First-principles data

At the r2SCAN+rVV10//rev-vdW-DF2 level, Rh(100): SiHOC(CH₃)(CHC(CH₃)(O))* -> SiOC(CH₃)(CHC(CH₃)(O))* + H* (remark: the same calculation in rev-vdW-DF2 missed its lab check; the path may rise further; only an estimate, as no saddle converged) shows a barrier height from the adsorbed reactant to the transition state of 0.72 eV.
At the rev-vdW-DF2 level, the reaction Ru(dmpd)2* → Ru(CH3C(CH)CHC(CH2)CH3)(dmpd)* + H* on Ru(0001) precovered with 0.6 dmpd per nm² (1.59 nm² cell, dmpd: 2,4-dimethylpentadienyl) (remark: this method missed its lab check on clean surfaces' barriers) shows a barrier height from the adsorbed reactant to the transition state of 0.20 eV and a coverage-induced shift of the transition-state energy from its clean-surface value, both relative to the gas phase of 0.19 eV.